Simulation summary

Q: What does DFT (LDA) give for Zn4Sb2S in P4/mmm?
A: The calculated band gap is 0.0 eV.

Q: What does DFT (LDA) give for BiSrO2Cl in Cmcm?
A: The shear modulus (Hill average) is 21.69 GPa and the Young's modulus (Hill average) is 57.29 GPa.

Task: estimate the DFT (LDA) result for Co3NiSi4 in R3.
Answer: volume 10 Å³/atom

Task: estimate the revPBE result for a sheet of InAsS4 (+1% biaxial strain in its plane).
Answer: energy relative to the unstrained cell 1.756 meV/atom and mean in-plane stress, positive in tension 0.732 N/m

Q: What does MACE-MPA-0 (machine-learned potential) give for ZnPdTi2 in P4/mmm ((001) plane strained biaxially by -1%)?
A: The energy relative to the unstrained cell is 1.050 meV/atom and the mean in-plane stress, positive in tension is -1.055 GPa.

Task: estimate the DFT (r2SCAN) result for NiPdGe2 in Pmc2_1 ((001) plane strained biaxially by -3%).
Answer: lattice constant a 3.397 Å, lattice constant b 5.891 Å, lattice constant c 5.752 Å, density 8.954 g/cm³, mean distance to the nearest neighbour 2.393 Å and shortest distance from Ge to its first shell of neighbours 2.370 Å

Task: estimate the optB88-vdW result for GeBi2Te4 in R3m ((0001) plane strained biaxially by +3%).
Answer: energy relative to the unstrained cell 11.04 meV/atom and mean in-plane stress, positive in tension 1.649 GPa

Q: What does DFT (LDA) give for SnWSe4 in P-6m2 ((0001) plane strained biaxially by -1.2%)?
A: The volume is 21 Å³/atom.